InS, sheet
functional: DFT (LDA)
conduction band minimum below the vacuum level: 4.64 eV